formula & symmetry & method & remark & magnetic moment [μB per atom] \\
\hline
Cs$_2$Zr$_{27}$Bi$_{18}$N$_{18}$ & No. 156 & r2SCAN & - & 0.00 \\
FeTiN$_2$ & No. 160 & r2SCAN & - & 0.00 \\
AlSi$_2$P & No. 160 & r²SCAN+rVV10 & - & 0.00 \\
Cr3Nb9S16 & P21 & r2SCAN & the magnetic order is undecided & 0.00 \\
Al$_5$O$_6$ & No. 12 & r2SCAN & - & 0.00 \\
Ti$_{13}$Se$_8$S$_{18}$ & No. 164 & r²SCAN+rVV10 & - & 0.00 \\
Ni$_2$(Se$_2$O$_7$)(SeO$_4$) & No. 38 & r²SCAN+U+rVV10 & - & 0.00 \\
KGaAl$_2$Te$_4$ & No. 15 & r2SCAN & - & 0.00 \\
TlSbO$_4$ & No. 14 & r2SCAN & - & 0.00 \\
ordered Rb$_2$Ba$_{0.5}$Sr$_{0.5}$ThO$_4$ & No. 12 & r2SCAN & - & 0.00 \\
LiMgGeSe$_3$ & No. 162 & r2SCAN & - & 0.00 \\
Ca$_4$Al$_2$Sb$_2$Se$_3$ & No. 12 & r2SCAN & - & 0.00 \\
CdBe$_2$S$_3$ & No. 36 & HSE06 & - & 0.00 \\
Ca$_4$ScGa$_2$AlO$_{10}$ & No. 14 & PBEsol & - & 0.00 \\
CaAlSnN3 & Pmc21 & HSE06 & - & 0.00 \\
Mg14GeTe16 & Cmm2 & r²SCAN+rVV10 & - & 0.00 \\
Li$_2$Zr$_3$N$_4$ & No. 186 & r2SCAN & - & 0.00 \\
Mo$_3$Zn & No. 223 & r2SCAN & - & 0.00 \\
Na$_4$PbMgIn$_2$Se$_2$S$_6$ & No. 10 & r2SCAN & - & 0.00 \\
Ba$_2$Al$_2$Si$_2$O$_8$Te & No. 148 & r2SCAN & - & 0.00 \\
Ag$_2$HfI$_6$ & No. 43 & r²SCAN+rVV10 & - & 0.00 \\
BaSr$_2$Ge$_4$Se & No. 140 & r²SCAN+rVV10 & - & 0.00 \\
Cu$_3$Hg$_2$Al$_2$ & No. 139 & r2SCAN & - & 0.00 \\
InCrNbO$_7$ & No. 147 & r²SCAN+rVV10 & - & 0.00 \\